Computed values

When thermal TiSi₂ ALD with TiF₄ as the precursor followed by SiCl₄ and then H₂ as co-reactants on the Si-terminated (111) face of C54 TiSi₂ (doses: 10 Pa for 2 s then 100 Pa for 10 s then 100 Pa for 10 s, with 5 s purges) is calculated with a mean-field microkinetic model on rev-vdW-DF2 (worse than guessing on published processes) (remark: this model missed its lab check; some by-products' volatility is assumed; saturation is unsure, as dense layers rebuild the surface; no growth of TiSi2; that may be false, as this functional puts deposition too far uphill), the net GPC (Si, 100 °C) is 0.00 atoms/nm², the net GPC (Ti, 100 °C) is 0.00 atoms/nm², the net GPC (Si, 200 °C) is 0.00 atoms/nm², the net GPC (Ti, 200 °C) is 0.00 atoms/nm², the net GPC (Si, 300 °C) is -0.16 atoms/nm² and the net GPC (Ti, 300 °C) is -0.078 atoms/nm².
We ran a mean-field microkinetic model on optB88-vdW//rev-vdW-DF2 (worse than guessing on published processes) on thermal ALD of WSi2 on Si-terminated tetragonal WSi2(112) from WOF4, then SiH3CH3 (doses: 10 Pa for 2 s then 100 Pa for 10 s, with 5 s purges) (remark: this model missed its lab check; some by-products' volatility is assumed; saturation is unsure, as dense layers rebuild the surface; no growth of WSi2, with solid WC favoured; that may be false, as this functional puts deposition too far uphill; not yet steady) and found that its net GPC (Si, 200 °C) is 0.00 atoms/nm² and its net GPC (W, 200 °C) is 0.019 atoms/nm².
We ran a mean-field microkinetic model on optB88-vdW//rev-vdW-DF2 (worse than guessing on published processes) on the TaSi₂ film grown by thermal ALD from sequential TaBr₅ and SiH₂Cl₂ exposures, in that order, on Si-terminated TaSi₂(10-12) (doses: 10 Pa for 2 s then 100 Pa for 10 s, with 5 s purges) (remark: this model missed its lab check; some by-products' volatility is assumed; etching; that may be false, as this functional puts deposition too far uphill; the amount may depend on the film's assumed reach) and found that its net GPC (Si, 400 °C) is -8.3 atoms/nm² and its net GPC (Ta, 400 °C) is -4.2 atoms/nm².